PBEsol run on Ge6Si5Zr in P3m1 finished: ΔE_f = 0.13 eV atom⁻¹
LDA run on Pb2SrCaS4 in P2/m (remark: doubtful: it includes the strain energy of another functional's geometry) finished: ΔE_f = -1.43 eV atom⁻¹
PBEsol run on Re2GaC in P63/mmc finished: ΔE_f = 0.28 eV atom⁻¹
HSE06+D3(BJ) run on Hf2Se3Te3Zr in P3m1 (remark: doubtful: it includes the strain energy of another functional's geometry) finished: ΔE_f = -1.25 eV atom⁻¹
MS0 run on Pb3Si2Sn5 in Imm2 (remark: doubtful: it includes the strain energy of another functional's geometry) finished: ΔE_f = 0.22 eV atom⁻¹
r2SCAN run on Al2Au2Mg2Sr in R-3m finished: ΔE_f = -0.50 eV atom⁻¹
PBEsol run on Ac2Cl2SeTe in P-3m1 finished: ΔE_f = -2.00 eV atom⁻¹
PBEsol run on AgBa2CoN in P4/mmm finished: ΔE_f = -0.41 eV atom⁻¹